Ca4GeS5(100) surface (space group I4), 4.4 Å film; DFT (r2SCAN); ionization potential: 4.41 eV
LiCaAs(100) surface (space group P4/nmm), 10.5 Å film; hybrid DFT (HSE06) (remark: doubtful: the cell, or its vacuum, may be too small for this result); ionization potential: 3.20 eV
Al5PSb4 (space group R3m), (11-20) surface, 4.3 Å film; hybrid DFT (HSE06); ionization potential: 5.73 eV
okayamalite (Ca2B2SiO7), (100)-oriented surface, 7.1 Å film; HSEsol; ionization potential: 6.97 eV